Crystal & Space group & Case & Functional & Remark & Result \\
\hline
ordered Hf0.25Zr0.25Ti0.5N(110) surface & P4mm & 8.8-Å-thick slab & MS-B86bl & - & work function Φ 2.0 eV \\
La2AlSi & Amm2 & (010) surface, 4.5 Å film & PBEsol+SOC & doubtful & DOS near EF (about ±0.2 eV) 1.255 states/eV per atom \\
Tl2ZrSe3 & P21/m & - & r2SCAN+rVV10 & doubtful: it includes the strain energy of another functional's geometry & formation energy -1.0 eV/atom \\
D022 VAl3 & I4/mmm & Au substituting for V, 20% Au & r²SCAN & - & unit-cell edge length a 3.827 Å; unit-cell parameter c 8.082 Å; average nearest-neighbor distance at the 12-coordinate dopant site 2.797 Å; ΔV_atom/V_atom 2.431 % \\
Li2YLuS4 & I-4m2 & - & HSE06 & - & formation energy -2.0 eV/atom \\
CaLa2Ni2(100) surface & Cmmm & 8.3-Å-thick slab & HSE06 & - & DOS near EF (about ±0.2 eV) 0.708 states/eV per atom \\
MgHfO3(10-11) surface & R-3 & 8.7-Å-thick slab & HSE06 & - & valence band maximum below the vacuum level 7.4 eV \\
SrAuAs & I41md & (110) surface, 6.2 Å film & HSE06 & - & calculated E_gap 0.9 eV \\
BaGa3Al(100) surface & I4mm & 6.8-Å-thick slab & HSE06 & doubtful: it includes the strain energy of another functional's geometry & surface formation energy 0.8 J/m² \\
WNi6Cu5 & Cmmm & - & SevenNet-l3i5 (machine-learned potential) & - & Debye temperature ΘD from the average sound velocity 357.0 K \\
YCuO3 & Pbcm & (010) surface, 18.2 Å film & HSE06 & - & valence band maximum below the vacuum level 6.4 eV \\
Cd2SeTe & Cm & (010) surface, 8.9 Å film & HISS & - & calculated E_gap 2.6 eV \\